Simulation summary

Task: estimate the r2SCAN+rVV10 result for NbS2F2 in P-1, #2 (T = 600 K).
Answer: a-axis lattice thermal conductivity 6.8 W m⁻¹ K⁻¹, κL along b 10 W m⁻¹ K⁻¹ and κL along c 2.6 W m⁻¹ K⁻¹